Calculated properties

* splitting of adsorbed SiH2Cl2 into adsorbed SiH2Cl and one chlorine adatom on the silicon-terminated (210) face of HfSi (axis lengths b < c < a): RPBE//rev-vdW-DF2 (remark: not checked against measurements) energy of reaction with all species adsorbed separately -0.63 eV
* layered hexagonal (held flat) ZnO with Ca on 25% of the cation sites, stress-free, one quasi-random Zn36Ca12O48 cell: LDA (remark: not checked against measurements) ΔE relative to wurtzite 76.2 meV per formula unit
* tetragonal (P42/nmc) Hf0.5Zr0.5O2 with Gd on 6.25% of the cation sites, Ce on 3.12% of the cation sites and compensating vacancies on 1.56% of the O sites, stress-free, one quasi-random Zr15Hf14Gd2CeO63 cell: HSE06 on r²SCAN+rVV10 geometries (remark: the same calculation in r2SCAN+rVV10 missed its lab check) relative energy with respect to the ferroelectric Pca2_1 phase 15.7 meV per formula unit
* an isolated pair of neutral Ne and Ti atoms, lowest electronic state found, spin-unrestricted: scalar-relativistic ωB97M-V (remark: unlike r2SCAN's) net unpaired electron count at an internuclear distance of 0.125 Å 0.00, net unpaired electron count at an internuclear distance of 0.15 Å 0.00, net unpaired electron count at an internuclear distance of 1.8 Å 2, net unpaired electron count at an internuclear distance of 2 Å 2, net unpaired electron count at an internuclear distance of 2.2 Å 2, net unpaired electron count at an internuclear distance of 2.4 Å 2